Simulation summary

At the HSE06 level, the point defect Ga_Ca in fluorite CaF2 shows a distance from the Ga atom to its nearest neighbour, F (charge -3) of 2.42 Å and a displacement of the Ga atom from the lattice site (charge -3) of 0.81 Å.